DFT results

decomposition of surface-bound MoO2Br2 to surface-bound MoOBr2 and O on Mo(110) with 14.3 coadsorbed Zn atoms per nm², supercell area of 1.12 nm² by harmonic transition-state theory on RPBE//rev-vdW-DF2 (remark: DFT didn't follow the whole path; may be too fast, as any rise to the separated fragments isn't counted) => log10 of the forward rate constant in s⁻¹ at 200 °C -0.8, log10 of the forward rate constant in s⁻¹ at 300 °C 1.5, log10 of the forward rate constant in s⁻¹ at 400 °C 3.2, log10 of the reactive sticking coefficient at 300 °C -16.7
dissociation of adsorbed cyclo[C(CHCH)CHCHCHCH] into cyclo[C(CHC)CHCHCHCH]* and H* on Ru(10-11) by harmonic transition-state theory on rev-vdW-DF2 (remark: this method missed its lab check on barriers) => log10 of the forward rate constant in s⁻¹ at 200 °C 10.0, log10 of the forward rate constant in s⁻¹ at 300 °C 10.6, log10 of the forward rate constant in s⁻¹ at 400 °C 11.0, log₁₀(k_−1/s⁻¹), reverse step, per site with θ = 1 for each reacting adsorbate, T = 300 °C 6.0
the reaction cyclo[CCCHCHCHCH]* + O* → cyclo[CCCCHCHCH]* + OH* on Ir(111) by harmonic transition-state theory on optB88-vdW//rev-vdW-DF2 (remark: the same calculation in rev-vdW-DF2 missed its lab check on barriers) => log10(k_f/s⁻¹) at 200 °C, per site at unit coverages -3.8, log10(k_f/s⁻¹) at 300 °C, per site at unit coverages -0.9, log10(k_f/s⁻¹) at 400 °C, per site at unit coverages 1.2, log₁₀(k_−1/s⁻¹), reverse step, per site with θ = 1 for each reacting adsorbate, T = 300 °C 7.0
CCN* → CN* + C* on Al/Co-terminated CoAl(110) by harmonic transition-state theory on rev-vdW-DF2 (remark: this method missed its lab check on barriers) => log10 of the forward rate constant in s⁻¹ at 200 °C 0.8, log10 of the forward rate constant in s⁻¹ at 300 °C 2.9, log10 of the forward rate constant in s⁻¹ at 400 °C 4.4, log₁₀(k_−1/s⁻¹), reverse step, per site with θ = 1 for each reacting adsorbate, T = 300 °C -1.4